With DFT-HSE06, we obtain for a (213)-oriented surface of TbPS$_{4}$ (terbium thiophosphate) (I4$_{1}$/acd) (outermost layer S (out of PS), subsurface 2 S (out of Tb$_{2}$S$_{2}$), S, 2 S, 2 Tb (out of Tb$_{2}$S$_{2}$), P (out of PS) and P$_{3}$S$_{3}$, from the bulk band edges) (remark: 4f levels left out) an IP of 7.15 eV.